First-principles data

Sc solute at the (10-12)[1-210] symmetrical tilt grain boundary in hcp Ru (Ru-site substitution, d = 1.3 Å from the GB plane, GB area per solute 0.69 nm²) was studied in r2SCAN (remark: this method missed its lab check), where its E_seg relative to a substitutional site in bulk Ru (negative if bound) equals -0.38 eV. Co-segregated Ru(0001)/TaN(0001) coincidence interface, with TaN in the WC prototype and Ta-terminated (1 solute per 1.01 nm², 16:13 surface unit cell match, twist angle 13.9°, TaN strain 2.2% and 2.2%) was studied in RPBE (remark: not checked against measurements; an idealized interface, with no sites tried inside the TaN), where its lowest segregation energy, referenced to a substitutional site in bulk Ru (negative values favour segregation) equals -0.49 eV. Within r2SCAN, Co at the coincidence interface of Ru(0001) with N-terminated TiN(111) (substituting on the most compressed Ru site, one solute atom per 1.01 nm², matched at 16:13 surface cells, rotated by 13.9°, TiN strained by 0.3% and 0.3%) (remark: not checked against measurements; an idealized interface, with no sites tried inside the TiN) is found to have an E_seg relative to a substitutional site in bulk Ru (negative if bound) of -0.51 eV. Co at the Ru(0001)/bcc Ta(110) coincidence interface (one solute atom per 0.76 nm², with Ta strained 0.2% and -1.8% to fit a 6:5 surface-cell match at 19.5° rotation) was studied in r2SCAN (remark: not checked against measurements; an idealized interface, with no sites tried inside the Ta), where its lowest segregation energy, referenced to a substitutional site in bulk Ru (negative values favour segregation) equals -0.29 eV.